Simulation summary

a single Nb adatom on Pt(100) by transition-state theory on r2SCAN+rVV10 (remark: this method missed its lab check on barriers; the adatom is metastable, as it's lower once it enters or rearranges the surface) -> single-path hopping rate in the most favourable direction at 25 °C 2.4e-20 s⁻¹, single-path hopping rate in the most favourable direction at 100 °C 7e-14 s⁻¹, single-path hopping rate in the most favourable direction at 250 °C 1.6e-06 s⁻¹, single-path hopping rate in the most favourable direction at 400 °C 0.020 s⁻¹
F-terminated β-Ga₂O₃(010) (11.6 F/nm²), ligand transfer F* + AlCl(CH3)2 → Cl* + AlF(CH3)2, which hands Cl to a top Ga atom (originally bonded to 3 F and 2 O; already with 1 Cl in place of as many F), surface area of 1.37 nm² per cell by r2SCAN+rVV10 (remark: not checked against measurements; the surface is metastable, as it has a lower form) -> ΔE of the deepest bound state found vs. the separated reactants -2.96 eV
zinc-blende InP [F-43m], Mg on In's site next to interstitial H, charge 0, atom: Mg with 1 H at 2.06 Å and 3 P at 2.44 to 2.45 Å, part of the defect by HSE06 ΔSCF on r2SCAN geometries (remark: such values missed their lab check, which had only other elements; one k-point can split like atoms by about 0.3 eV; the frozen core may make Mg's shifts 10 to 20% too large) -> Mg 2p binding energy minus that of magnesium substituting for indium in charge state -1 0.86 eV
Ti(CH₃)Cl₃* → Ti(CH₂)Cl₃* + H* on Si-terminated C54-TiSi₂(111) with 5.9 I/nm² preadsorbed, in-plane cell area 1.36 nm² by r2SCAN+rVV10//rev-vdW-DF2 (remark: the same calculation in rev-vdW-DF2 missed its lab check on clean surfaces' barriers; the layer has a lower arrangement that the search missed; the surface itself rearranges) -> TS energy vs. gas-phase reactant 1.47 eV
HCOO adsorbed on Mo(321) precovered with 2.4 (Cp) per nm², 1.67 nm² cell by rev-vdW-DF2 (remark: the layer has a lower arrangement that the search missed) -> closest O(ads)–Mo(surf) contact 2.15 angstrom, closest C(ads)–Mo(surf) contact 2.27 angstrom, maximum O–C bond distance in the adsorbate 1.39 angstrom, intramolecular C–H bond length of the adsorbed species 1.10 angstrom
amorphous In-Ga oxide (In:Ga = 1:1), H atom (neighbours In at 1.85 Å (which has 5 O), In at 2.12 Å (5 O); nearest O at 2.53 and 2.74 Å; H at 2.28 Å) at an O vacancy holding two H (charge 0; as two H on metals; the missing O was bonded to 3 Ga; nearest metals Ga at 1.6 Å, Ga at 2.1 Å, Ga at 2.4 Å, In at 3.3 Å and Ga at 3.4 Å) by HSE06 on r2SCAN geometries (remark: such values missed their lab check, which had only other elements; a learned potential made the glass; includes a lasting rearrangement of the glass) -> nuclear quadrupole coupling constant C_Q of ²H 0.037 MHz, EFG asymmetry parameter η 0.67
reactant complex of the gas-phase reaction Ru(C2H5)Cp(CO) + Si(NH2)(OSiH3)3 → RuH(NHSi(OSiH3)3)(C2H5)Cp(CO), singlet; second reactant: a molecular model of an amino group on oxide; surface modeled: silicon oxynitride by PW6B95-D3(BJ)//ωB97X-D3(BJ) (remark: not checked against measurements) -> H_rel (298 K, separated reactants as zero) -53.7 kJ mol⁻¹
H₃O⁺-mediated Si–O bond hydrolysis in Si(CH₃)(OH)₂–OSiH₃ (low-k SiCOH cluster model) in aqueous solution, extra explicit waters: 2, etchant: 1 M, mechanism: associative by ωB97M-V/SMD//B3LYP-D4 (remark: this method missed its lab check; probably too high, as the hydronium must stay beside the bond) -> ΔG‡ at 25 °C (maximum rise in G from the reactants or any prior minimum) 86.8 kJ mol⁻¹, log10 of the pseudo-first-order Eyring rate constant per bond in s⁻¹ at 25 °C and 1 mol/L etchant -2.4, log10 of the bimolecular Eyring rate constant per bond (L mol⁻¹ s⁻¹, 25 °C, dilute limit) -2.4
crystalline InGaZnO₄ (R3m) at a substitutional Sb doping level of 3.1×10²¹/cm³ (Zn-site fraction 25%), layer-segregated Ga–Zn crystal, periodic neutral dopants, host r2SCAN lattice, Wyckoff site symmetry 1, SOC off by r²SCAN (remark: the same calculation in HSE06 missed its lab check; the host is distorted throughout the cell; another form is close in energy, and other methods may prefer it) -> c-axis electron conductivity mass of the pristine host under equivalent rigid-band n-type doping 1.01 m0, optical effective mass perpendicular to the c axis (undoped host, rigid bands, same electron concentration) 0.561 m0
AlH3(N(CH3)3) adsorbed on Al-terminated Al3Ta(110) precovered with 17.2 Al per nm², 1.4 nm² cell by rev-vdW-DF2 -> nearest-neighbor distance from adsorbate Al to surface Al 2.74 angstrom, closest H(ads)–Al(surf) contact 1.74 angstrom, intramolecular Al–N bond length of the adsorbed species 2.09 angstrom, maximum C–N bond distance in the adsorbate 1.49 angstrom, maximum Al–H bond distance in the adsorbate 1.79 angstrom
pristine anatase TiO₂(101), O atom (in C9H21O3Ti; bonded to C and Ti) of the adsorbed product of the step Ti(OiPr)4 → Ti(OiPr)3* + OiPr*, surface coverage 0.86 nm⁻² by HSE06 ΔSCF on r2SCAN+rVV10 geometries (remark: its lab check passed, but had no case like this; the product may have lower forms) -> O 1s core-level binding energy (CLBE, from the surface's pre-adsorption vacuum level, aligned to one measured peak) 537.25 eV, O 1s core-level shift with respect to the substrate line 1.61 eV
bare Ru(0001) surface, band of the symmetric Si-Cl stretch of Cl bonded to Ru and Si (mixed with the Ru-Si stretch of Si bonded to three Cl and Ru; one mode per cell) at the reacting site after the step SiCl4 → SiCl3* + Cl*, in-plane cell area of 1.0 nm² by rev-vdW-DF2 (remark: such values missed their lab check in r2SCAN+rVV10; the product may have lower forms) -> harmonic frequency ω 390 cm⁻¹